formula & system & method & remark & N 1s binding energy shift with respect to N bonded to 2 C and Ta in gas-phase TBTDET [eV] \\
\hline
hydroxylated ($\bar{1}$11) face of monoclinic-phase ZrO$_{2}$ bearing 4.5 bridging OH groups per square nanometer & N atom (in C12H29N3Ta; bonded to 2 C and Ta; N-C 1.47 to 1.48 Å, N-Ta 2.03 Å) of the adsorbed product of the step O-H* + Ta(NtBu)(NEt2)3 → O-Ta(NtBu)(NEt2)2* + HNEt2, coverage 0.75 per nm² & PBEsol ΔSCF on r²SCAN+rVV10 geometries & not checked against measurements; the product may have lower forms & -0.21 \\